formula; symmetry; functional; result
Re3Fe2; P4132; r2SCAN meta-GGA; "electrons per atom (filled shells, Re 5d) 6.0; band centre from the Fermi level (filled shells, Re 5d) -3.45 eV; electrons per atom (filled shells, Fe 3d) 6.7; band centre from the Fermi level (filled shells, Fe 3d) -2.77 eV"
UTl3F8; I4/mmm; r²SCAN+U; "electrons per atom (filled shells, U 5f) 2.3; band centre from the valence band top (filled shells, U 5f) -2.30 eV; electrons per atom (filled shells, F 2p) 5.5; band centre from the valence band top (filled shells, F 2p) -3.67 eV"
GaCoHf4; I422; r2SCAN meta-GGA; "electrons per atom (filled shells, Hf 5d) 3.0; band centre from the Fermi level (filled shells, Hf 5d) -1.58 eV; electrons per atom (filled shells, Co 3d) 7.8; band centre from the Fermi level (filled shells, Co 3d) -2.06 eV; electrons per atom (filled shells, Ga 4s) 1.1; band centre from the Fermi level (filled shells, Ga 4s) -7.12 eV"
Ca3RhGa3Ge2; P-62m; r2SCAN meta-GGA; "electrons per atom (filled shells, Rh 4d) 8.5; band centre from the Fermi level (filled shells, Rh 4d) -2.04 eV; electrons per atom (filled shells, Ga 4s) 1.2; band centre from the Fermi level (filled shells, Ga 4s) -6.35 eV; electrons per atom (filled shells, Ga 4p) 2.3; band centre from the Fermi level (filled shells, Ga 4p) -3.03 eV"
NaCrPu2N4; Cmcm; r2SCAN meta-GGA; "electrons per atom (filled shells, Cr 3d) 4.3; band centre from the Fermi level (filled shells, Cr 3d) -3.28 eV; electrons per atom (filled shells, Pu 6d) 1.7; band centre from the Fermi level (filled shells, Pu 6d) -3.70 eV; electrons per atom (filled shells, Pu 5f) 5.1; band centre from the Fermi level (filled shells, Pu 5f) -1.41 eV"
Zn2Ru2YB; P4/mmm; r2SCAN meta-GGA; "electrons per atom (filled shells, B 2p) 2.4; band centre from the Fermi level (filled shells, B 2p) -3.50 eV"
TiFe2Bi2PbO9; Cmm2; r²SCAN+U; "electrons per atom (filled shells, Bi 6p) 1.3; band centre from the valence band top (filled shells, Bi 6p) -3.76 eV; electrons per atom (filled shells, Fe 3d) 5.7; band centre from the valence band top (filled shells, Fe 3d) -5.51 eV; electrons per atom (filled shells, Ti 3d) 1.9; band centre from the valence band top (filled shells, Ti 3d) -3.30 eV"
SnRhSc2; P4/mmm; r2SCAN meta-GGA; "electrons per atom (filled shells, Sn 5p) 3.0; band centre from the Fermi level (filled shells, Sn 5p) -3.16 eV"